| formula | space group | method | mean atomic volume [Å3/atom] |
|---|---|---|---|
| HfRu3C | Pm-3m | PBEsol | 13 |